First-principles data

Crystal & Space group & Case & Functional & Specific surface energy [J/m²] \\
\hline
MgAu2Ga & P63/mmc & (10-10) surface, 3.8 Å film & PBEsol & 1.32 \\